DFT results

Within r2SCAN, substitutional nitrogen on the oxygen site complexed with substitutional yttrium on the zirconium site in monoclinic zirconia (charge +3, at a 3-fold site of O, C1 symmetry, local vibrational mode: the 2nd highest of 2, an asymmetric O-N-O stretch) (remark: its lab check passed, but had no case like this) is found to have a harmonic wavenumber of 934 cm-1 and a harmonic wavenumber (¹⁵N in place of ¹⁴N at the defect's N) of 915 cm-1.